Computed values

Compound; System; Theory; Remark; Local cation–anion polar displacement normal to the interface at cation plane 2 [Å]; Local cation–anion polar displacement normal to the interface at cation plane 3 [Å]; Local cation–anion polar displacement normal to the interface at cation plane 4 [Å]; Local cation–anion polar displacement normal to the interface at cation plane 5 [Å]; Local cation–anion polar displacement normal to the interface at cation plane 6 [Å]; Local cation–anion polar displacement normal to the interface at cation plane 7 [Å]
short-circuited TiN(111)/Pca2_1-Hf₀.₅Zr₀.₅O₂(001)/TiN(111) heterostructure with each electrode terminated by its Ti plane; 8 cation planes thick, ordered alloy, rock-salt TiN strained to fit the film, abrupt single-domain model, polarization counted from cubic fluorite, polarized from bottom to top, with one O vacancy between cation planes 5 and 6 from the bottom, on a site that is threefold in the bulk, one per 79 Å², neutral cell, planes counted from the interface that the polarization points away from; r2SCAN+rVV10; "not checked against measurements; the film became distorted at an interface"; 0.25; 0.26; 0.26; 0.26; 0.27; 0.18